Calculated properties

Within PBEsol, VSnO$_{4}$ (Cmmm) is found to have a lattice constant a of 6.498 Å, a lattice constant b of 6.530 Å and a lattice constant c of 3.100 Å.
a wurtzite AlAs(10$\bar{1}$0) slab (10.5 Å film) was studied in revPBE, where its calculated smallest direct gap equals 1.803 eV. Experimentally, bulk AlAs (phase not stated) has a smallest direct gap of 3.13 eV (4 K).
an ordered Ga$_{0.5}$Al$_{1.5}$O$_{3}$(11$\bar{2}$0) slab (R$\bar{3}$) (7.3 Å film) was studied in PBE (remark: doubtful: it includes the strain energy of another functional's geometry), where its surface energy equals 1.55 J/m².
Within PBE, neutral v$_\text{Cu}$ in Cu$_{2}$O (Pn$\bar{3}$m) (24-atom cell) is found to have a mean outward shift of the defect site's first shell of neighbours of -0.113 Å and a largest shift of a host atom of 0.113 Å.
Within r2SCAN, MgZnSnGeO6 (R3) (remark: doubtful: it includes the strain energy of another functional's geometry) is found to have an energy of mixing from MgZnSn2O6 and MgZnGe2O6 in the R3 structure of 13.92 meV/atom.
ordered Ta$_{0.5}$Nb$_{0.5}$N (P$\bar{6}$m2) was studied in rVV10+SOC, where its density of states within about 0.4 eV of the Fermi level equals 0.087 states/eV per atom.
A (010) slab of ordered PtGe$_{0.5}$Si$_{0.5}$ (about 12 Å thick (on the ordered crystal's own axes), with Pd for the outermost Ge) was studied in PBEsol, where its mean distance to the nearest neighbour equals 2.376 Å, its height between the outermost atoms equals 10.51 Å and its distance from a replaced site to the nearest atom of the rest of the film equals 2.415 Å.
Within PET-OMAD-S (machine-learned potential), an ordered Ge$_{0.5}$Si$_{0.5}$O$_{2}$(010) slab (P2$_{1}$/c) (8.6 Å film) is found to have a surface energy of 1.13 J/m².
Within PBE, a CdZrN$_{2}$(10$\bar{1}$0) slab (R$\bar{3}$m) (3.8 Å film) is found to have an electron affinity of 4.21 eV.
A neutral O interstitial in LiNbO2 (P63/mmc) (32-atom cell, from the pure elements) was studied in r2SCAN, where its formation energy equals 1.40 eV.
The (110) surface of Ta2O5 (Cmmm) (3.7 Å film) was studied in PBE, where its ionization energy equals 6.76 eV.
Within LDA, ordered HfSe$_{1.5}$Te$_{0.5}$ (P$\bar{3}$m1) (remark: doubtful: it includes the strain energy of another functional's geometry) is found to have a formation energy of -1.19 eV per atom.